DFT results

At the r2SCAN+rVV10 level, a shorted capacitor of wurtzite Ga0.67Sc0.33N (0001) between Ti-ended TiC(111) electrodes (8 cation planes thick, ordered alloy with zigzag chains of the rarer cation, rock-salt TiC strained to fit the film, single domain, at the interface that the polarization points toward) (remark: not checked against measurements; the electrode is strained by up to 6.3%; an interface reacted; the film reconstructed here) shows a distance from the film's outermost cations to the electrode's first plane of 2.56 Å, a buckling of the electrode's first plane of 0.05 Å, a Bader charge of the nearer half of the electrode of 10.87 e/nm², a mean Bader charge of the film's outermost N of -1.62 e and a greatest height of the film's N beyond its outermost cations of 1.38 Å.

According to r2SCAN+rVV10, (001)-oriented polar orthorhombic Hf0.5Zr0.5O2 (space group Pca2_1) between short-circuited tantalum-terminated TaN(111) electrodes (8 cation planes thick, ordered alloy, rock-salt TaN strained to fit the film, abrupt single-domain model, polarization counted from cubic fluorite, with 1/2 O removed and 1/2 F added for each outermost cation at its top interface, polarized away from the top interface, at the interface that the polarization points toward) (remark: not checked against measurements) has a distance from the film's outermost cations to the electrode's first plane of 2.55 Å, a buckling of the electrode's first plane of 0.48 Å, a Bader charge of the nearer half of the electrode of 1.51 e/nm², a mean Bader charge of the film's outermost O of -1.33 e and a greatest height of the film's O beyond its outermost cations of 1.39 Å.

At the r2SCAN+rVV10 level, a shorted capacitor of polar (Pca21) HfO2 (001) between Ti-ended TiN(111) electrodes (8 cation planes thick, rock-salt TiN strained to fit the film, abrupt single-domain model, polarization counted from cubic fluorite, with 1/2 O added and 1/2 H added for each outermost cation at its top interface, polarized toward the top interface, at the interface that the polarization points toward) (remark: not checked against measurements) shows a distance from the film's outermost cations to the electrode's first plane of 2.70 Å, a buckling of the electrode's first plane of 0.24 Å, a Bader charge of the nearer half of the electrode of 7.63 e/nm², a mean Bader charge of the film's outermost H of -0.69 e, a mean Bader charge of the film's outermost O of -1.33 e and a greatest height of the film's H beyond its outermost cations of 1.76 Å.

At the r2SCAN+rVV10 level, a shorted capacitor of tetragonal (P4mm) BaTiO3 (001) between Pt(001) electrodes (17 cation planes thick, ending in TiO2, fcc Pt strained to fit the film, abrupt single-domain model, with Al in place of all the outermost cations at its top interface, polarized toward the top interface, reached by spontaneous reversal from the opposite polarity, at the interface that the polarization points away from) (remark: not checked against measurements) shows a distance from the film's outermost cations to the electrode's first plane of 2.14 Å, a buckling of the electrode's first plane of 0.00 Å, a Bader charge of the nearer half of the electrode of 0.36 e/nm², a mean Bader charge of the film's outermost O of -1.14 e and a greatest height of the film's O beyond its outermost cations of 0.03 Å.

According to r2SCAN+rVV10, (001)-oriented polar orthorhombic Hf0.5Zr0.5O2 (space group Pca2_1) between short-circuited titanium-terminated TiN(111) electrodes (8 cation planes thick, ordered alloy, rock-salt TiN strained to fit the film, abrupt single-domain model, polarization counted from cubic fluorite, with Pt in place of the metal of the electrode's first plane at its top interface, polarized toward the top interface, at the interface that the polarization points toward) (remark: not checked against measurements; an electrode reconstructed) has a distance from the film's outermost cations to the electrode's first plane of 2.23 Å, a buckling of the electrode's first plane of 0.17 Å, a Bader charge of the nearer half of the electrode of -3.48 e/nm², a mean Bader charge of the film's outermost O of -1.18 e and a greatest height of the film's O beyond its outermost cations of 0.30 Å.

According to r2SCAN+rVV10, a short-circuited HfN(111)/Ga0.67Sc0.33N(0001)/HfN(111) capacitor with a wurtzite film and N-terminated electrodes (t = 8 cation layers, cation-ordered alloy (minority species in zigzag chains), HfN (B1) strained to lattice-match the film, abrupt monodomain model, P directed away from this interface) (remark: not checked against measurements; an electrode reconstructed) has a distance from the film's outermost cations to the electrode's first plane of 3.33 Å, a buckling of the electrode's first plane of 0.21 Å, a Bader charge of the nearer half of the electrode of 3.43 e/nm², a mean Bader charge of the film's outermost N of -1.70 e and a greatest height of the film's N beyond its outermost cations of 0.73 Å.